Computed values

r²SCAN predicts that Ta0.62Hf0.17Ge0.11Si0.1O2.31 glass (remark: a learned potential made the glass) has an εs of 13.506.
r²SCAN predicts that Al0.63Zr0.27Hf0.1O1.685 glass (remark: a learned potential made the glass) has an εs of 13.801.
r²SCAN predicts that silicon-hydrogen glass (90 at.% Si and 10 at.% H, 2.199 g/cc) (remark: a learned potential made the glass) has an εs of 14.699.
r²SCAN predicts that Ti0.92Nb0.08O2.04 glass (remark: a learned potential made the glass) has an εs of 30.732.
r²SCAN predicts that amorphous As36Ge32Se32 (remark: a learned potential made the glass) has an εs of 16.433.
r²SCAN predicts that amorphous Y50Ta34Al16 oxide (remark: a learned potential made the glass) has an εs of 17.462.
r²SCAN predicts that Si0.55B0.36Al0.09O1.775 glass (remark: a learned potential made the glass) has an εs of 3.977.
r²SCAN gives Si0.45B0.33Al0.22O1.725 glass (remark: a learned potential made the glass) an εs of 4.324.
r²SCAN predicts that Hf0.84Nb0.16O2.08 glass (remark: a learned potential made the glass) has an εs of 20.075.
r²SCAN predicts that Hf0.35Te0.65O2 glass (remark: a learned potential made the glass) has an εs of 17.939.
r²SCAN predicts that Zn0.71Hf0.29O1.29 glass (remark: a learned potential made the glass) has an εs of 15.179.
r²SCAN gives amorphous Si46B37Ca17 oxide (remark: a learned potential made the glass) an εs of 5.524.
r²SCAN predicts that HfZrSiOxNy glass (Hf:Zr:Si = 71:19:10, O:N = 68:32) (remark: a learned potential made the glass) has an εs of 22.741.
r²SCAN gives Hf0.75Ti0.25O2 glass (remark: a learned potential made the glass) an εs of 20.583.
r²SCAN gives AlSiZrOxNy glass (Al:Si:Zr = 67:24:9, O:N = 65:35) (remark: a learned potential made the glass) an εs of 9.338.
r²SCAN predicts that amorphous Sb22Ge12S53Se13 (remark: a learned potential made the glass) has an εs of 14.112.